Simulation summary

According to r2SCAN, substoichiometric polar Pca2_1 HfO2 with uncompensated oxygen vacancies occupying 1.56% of the O sublattice ((001) film at -2% biaxial strain, Hf32O63 cell) (remark: not checked against measurements) has a calculated band gap (counting any defect levels) of 2.2 eV. According to r2SCAN, an O atom (bonded to 2 In, 1 Ga and 1 Zn; 2.78 Å from the defect) at an O vacancy holding one H (charge +1; as H on metal; the missing O was bonded to 1 In, 1 Ga and 1 Zn; nearest metals Ga at 1.8 Å, In at 2.3 Å, Zn at 2.6 Å, Ga at 3.3 Å and Zn at 3.5 Å) in a-In–Ga–Zn–O with cation ratio In:Ga:Zn = 2:1:1 (remark: not checked against measurements; a learned potential made the glass; without the cell's charged background, about 0.2 eV higher per unit of positive charge; with the core hole its sign may differ) has an initial-state O 1s binding-energy shift (relative to its element's mean in the defect-free film) of 0.45 eV and an initial-state O 1s binding-energy shift (relative to the same atom without the defect) of 0.19 eV. According to HSE06 on r2SCAN geometries, an H atom (neighbours In at 1.82 Å (which has 4 O), In at 2.11 Å (5 O); nearest O at 2.71 and 2.85 Å) at an O vacancy holding one H (charge +1; as H on metal; the missing O was bonded to 2 In and 1 Zn; nearest metals In at 1.7 Å, In at 2.4 Å, Ga at 3.1 Å, Zn at 3.3 Å and In at 3.6 Å) in low-density non-crystalline InGaZnO4 (mass density 4.75 g/cm³) (remark: such values missed their lab check, which had only other elements; a learned potential made the glass) has a quadrupole coupling C_Q of ²H of 0.039 MHz and a field-gradient asymmetry η of 0.63. At the HISS level, an interstitial H2 molecule in amorphous In-Ga-Zn oxide (In:Ga:Zn = 5:1:6) (Fermi level at the conduction band minimum, against H2 gas) (remark: a learned potential made the glass; not checked against measurements) shows a standard deviation over sites beside voids of the formation energy (charge 0, where H2 stays whole) of 0.14 eV. At the r2SCAN+rVV10 level, one NH3 molecule in amorphous SiO2 with one OH group to six Si (modelled as Si36O75H6) (at one cell's lowest site, centred 2.26 Å from the nearest atom of the undisturbed glass, closest contact N to H 1.55 Å, at rest) (remark: the glass is a bond-switching model) shows a harmonic wavenumber of the guest with the glass held still (7th highest mode) of 560 cm-1, a harmonic wavenumber of the guest with the glass held still (8th highest mode) of 520 cm-1, a harmonic wavenumber of the guest with the glass held still (9th highest mode) of 280 cm-1, a harmonic wavenumber of the guest with the glass held still (10th highest mode) of 150 cm-1 and a harmonic wavenumber of the guest with the glass held still (11th highest mode) of 150 cm-1. At the r2SCAN+rVV10 level, (2,4-dimethylpentadienyl)(ethylcyclopentadienyl)ruthenium adsorbed on amorphous Si2N2O with 1.7 NH2, 3.4 OH and 3.4 NH per nm² (coverage 0.85 per nm², intact) (remark: one small patch, and a learned potential made the glass; the surface is metastable, as it has a lower form) shows a deformation energy of the surface of 0.07 eV, a deformation energy of the adsorbate of 0.01 eV, an interaction energy of the deformed adsorbate and surface of -1.03 eV and a nonlocal dispersion term of the adsorption energy of -0.61 eV. According to LAK + Boltzmann transport, Al-terminated D022 Al3Ti(101) with a flat, clean surface (cut with its top layer 0.87 Å above the next (Al) layer, termination variant 1, primitive surface cell) (remark: the same calculation in r2SCAN missed its lab check on pure metals) has a diffuseness 1 - p of electron scattering (share of drift momentum lost, 0 if specular) of 0.357, an added resistivity times thickness per surface of a thick film (averaged over current directions) of 10.74 μΩ cm nm, an added resistivity times thickness per surface of a thick film (current along [010]) of 10.13 μΩ cm nm, an added resistivity times thickness per surface of a thick film (current along [10-1]) of 11.35 μΩ cm nm, a diffuseness 1 - p of electron scattering (share of drift momentum lost, 0 if specular) (before relaxation) of 0.388 and an added resistivity times thickness per surface of a thick film (if it were fully diffuse) of 30.12 μΩ cm nm. At the PBEsol ΔSCF on r2SCAN+rVV10 geometries level, a Cl atom (bonded to 4 Cu of the surface) of reacted MoO2Cl2 (split into ClMoO2 (on Cu) and Cl (on Cu)) on adsorbate-free Cu(100) (coverage 0.99 per nm²) (remark: not checked against measurements; other products may be lower) shows a core-level Cl 2p3/2 binding-energy shift (relative to Cl bonded to Mo in gaseous MoO2Cl2, after adding the adsorbate-free surface's work function) of -3.11 eV. At the ωB97X-D3(BJ) level, the transition state of the gas-phase ligand exchange SiCl(CH3)3 + Si2H6 → SiH(CH3)3 + SiH3SiH2Cl (singlet path) shows a magnitude of the imaginary frequency of 168 cm-1, a Si-Si distance (additional bond between the two reactants) of 2.95 Å, a Si-Si Mayer bond order (additional bond between the two reactants) of 0.19 and a total Hirshfeld charge on the first reactant's atoms of -0.02 e. According to PBEsol, wurtzite Ga0.75Sc0.25N alloyed with La at 16.7% of the cation sites (stress-free, one quasi-random Ga28Sc12La8N48 cell) (remark: the same calculation in r2SCAN+rVV10 missed its lab check) has an optical permittivity perpendicular to c of 6.99 and an optical permittivity along c of 7.11. According to RPBE//r2SCAN+rVV10, the ligand transfer F* + AlCl(CH3)2 → CH3* + AlFCl(CH3), which hands CH3 to a top Al atom (originally bonded to 2 O and 2 F) on fluorinated α-Al2O3(0001) with 10.2 F/nm² (1.37 nm² cell) (remark: not checked against measurements; the starting site has a lower form) has an adsorption energy before reaction (negative if bound) of -0.67 eV, a reaction energy (from the separated reactants to the separated products) of -0.23 eV, a reaction energy (from the separated reactants to the adsorbed products, before desorption) of -0.23 eV and a desorption energy of the gaseous product of 0.00 eV. According to optB88-vdW//rev-vdW-DF2, NHNH adsorbed on Ir(111) with an F precoverage of 13.6 nm⁻² (1.03 nm² cell) (remark: the same calculation in rev-vdW-DF2 missed its lab check on clean surfaces) has an adsorption energy (negative if bound) of -3.40 eV and a change in adsorption energy from the clean surface (positive if weaker) of -1.34 eV.